DFT results

Formula	Symmetry	System	Method	Remark	Result	experimental value
2H-Si0.5Ge0.5	-	-	revPBE	-	theoretical band gap 0.49 eV	Si0.5Ge0.5 (alloy, amorphous): optical gap = 1.45 eV (film, hydrogenated a-Si,Ge:H, about 50 at.% Ge, glow discharge, Tauc plot)
InAlAsSb	R3m, #160	-	GGA-PBE	without LO-TO splitting	highest zone-center phonon frequency 332 cm-1	-
RbMn2F5	Imma, #74	-	PBE+U	-	largest spin moment on one atom 4.670 μB	-
GaIn6P7	R3m, #160	(0001) in-plane biaxial strain of -1.6%	GGA-PBEsol	-	theoretical band gap 0.52 eV	-
YScAlN3	Imm2, #44	-	LDA	-	theoretical smallest direct gap 1.007 eV	-
LaAs3O8	Cm	at 3 GPa	GGA-PBEsol	-	volume 11.2 Å³/atom	-
Li2PdP2O7	Imma	+2.25% uniaxial strain along [100]	PET-OMAD-S (machine-learned potential)	-	energy relative to the unstrained cell 0.445 meV/atom; uniaxial stress, positive in tension 0.492 GPa	-
cubic BaZrO3	Pm-3m	-1% biaxial strain in the (111) plane	GGA-PBE	-	energy relative to the unstrained cell 2.946 meV/atom; mean in-plane stress, positive in tension -3.009 GPa	-
ScHfH4	R-3m	-	PET-MAD-S 1.6 (machine-learned potential)	-	lowest optical phonon at the zone centre (negative if imaginary) 171.9 cm⁻¹	-
CaPt2Cd	Fm-3m, #225	-	PET-OMat-S (machine-learned potential)	-	formation energy -0.53 eV/atom	-
YLiS2O8	Amm2, #38	-	PBE0@PBE	-	theoretical band gap 7.95 eV	-
LaTaO4	P-4m2, #115	at 4.5 GPa	GGA-PBEsol	-	lattice constant a 3.581 Å; lattice constant c 5.615 Å; density 8.852 g/cm³; mean distance to the nearest neighbour 2.152 Å; mean distance from the La site to its 4 nearest neighbours 2.280 Å	-
ordered Mg2Si0.5Ge0.5	P4/mmm, #123	-	PET-MAD-S 1.6+D3(BJ) (machine-learned potential)	-	lowest optical phonon at the zone centre (negative if imaginary) 149.5 cm⁻¹	-
ordered Al0.25In0.75P	P-43m, #215	+2% [110] uniaxial strain	GGA-PBEsol	-	volume 24.2 Å³/atom	-
Ge2Ga2Se5	P-3m1, #164	-	LDA	-	density of states within about 0.2 eV of the Fermi level 0.216 states/eV per atom	-
ordered Ge1.5Si1.5N4	Imm2, #44	(001) in-plane biaxial strain of -2.25%	PET-MAD-S 1.6 (machine-learned potential)	-	volume 8.8 Å³/atom	-